Calculated properties

α-quartz SiO2(10-10) with 7.6 vicinal silanols per nm², etch step (*O)2SiF2 + HF(g) + H2O(g) → (*O)SiF3 + *OH + H2O(g) (HF breaking the Si-O back bond, with H2O as the proton's relay; once the site has reacted with 1 HF), 1.31 nm² cell by rev-vdW-DF2//r²SCAN+rVV10 (remark: not checked against measurements) -> pre-reaction coadsorption energy of the two molecules (negative values indicate binding) -1.26 eV, net energy change from isolated reactants to isolated products -0.31 eV, E(separated products) − E(separated reactants) at the best site found -0.56 eV, reaction energy ΔEr (free reactants to adsorbed products, desorption excluded) -0.26 eV
TiSi (Pnma, no. 62) by RPBE on r²SCAN geometries -> ΔHf -0.74 eV atom⁻¹; vs measured: TiSi (orthorhombic, Pnma): formation enthalpy -39.2 kcal/mol, or -0.85 eV/atom
4H-SiC, F_C-Mg_Si complex, most favourable atomic arrangement for each defect charge by r²SCAN (remark: not checked against measurements) -> relaxation volume for q = -1, EF at the VBM 10.5 Å³, relaxation volume in charge state -1 with the Fermi level at the conduction band minimum 10.2 Å³, strain derivative of the defect formation energy, dE_f/dε, for biaxial tension in the (001) plane, q = -1, EF at the VBM -71 meV/%, dE_f/dε for uniaxial stress ∥ [100] (ε > 0 in tension, q = -1, EF = E_VBM, min. over orientations) -63 meV/%, maximum strain derivative of the defect formation energy over orientations, uniaxial tension along [100], charge state -1, Fermi level at the VBM 39 meV/%
CH2CHCH2 adsorbate on the Si-terminated (011) surface of PtSi (axis setting b < a < c) precovered with 12.7 Pt atoms per nm², in-plane cell area 1.58 nm² by RPBE//rev-vdW-DF2 (remark: the same calculation in rev-vdW-DF2 missed its lab check on clean surfaces; the surface itself rearranges; the layer rearranges into a lower form than its reference; the layer has a lower arrangement that the search missed; the layer is metastable) -> ΔE_form (ref. CH4(g) and H2(g)) 3.07 eV
hafnon (HfSiO4), Al_Si-Y_Hf complex, charge -1, spin 1/2, about Cs symmetry, nucleus: Hf with 8 O at 2.09 to 2.26 Å, 2.26 Å from the atom with the most spin by DD-PBE0 on HSE06 geometries -> spin density integrated over the atom's Voronoi cell -0.011 electrons
bare rutile TiO2(110), recoil ejection of O from the surface, kick along the outward normal to the O atom, which has 3 O-Ti bonds to the surface and lies 1.11 Å below the highest atom, 1.15 nm² cell at 0 K, one trajectory after a recoil of 11.02 eV by r²SCAN molecular dynamics -> peak restoring force on O 5.87 eV/Å, outward normal displacement of O at peak force 1.42 Å, emission angle with respect to the normal at the moment the oxygen escapes the surface 32 degrees, tangential kinetic energy of the oxygen atom as it breaks free of the surface 0.34 eV, slab kinetic energy as the O atom clears the surface 1.08 eV, Δr_max of the slab atoms as the ejected O comes clear 0.29 Å
amorphous In-Ga oxide (In:Ga = 1:1), Ga atom (bonded to 5 O; 3.98 Å from the defect) at an O vacancy holding one H (charge -1; as H on metal; the missing O was bonded to 2 In and 2 Ga; nearest metals Ga at 1.9 Å, In at 2.1 Å, In at 2.2 Å, Ga at 2.3 Å and Ga at 3.6 Å) by LAK on r²SCAN geometries (remark: such values missed their lab check; a learned potential made the glass; metals trap two of the electrons, and in HSE06 such forms are almost never as stable as charge +1) -> ⁷¹Ga quadrupole coupling C_Q (eQV_zz/h) 21.6 MHz
the reaction N2H4* → 2 NH2* on Ir(111) precovered with 1.9 (EtCp) per nm², 1.61 nm² cell by r²SCAN+rVV10//rev-vdW-DF2 (remark: not checked against measurements) -> ΔE of reaction with adsorbates at infinite separation -1.16 eV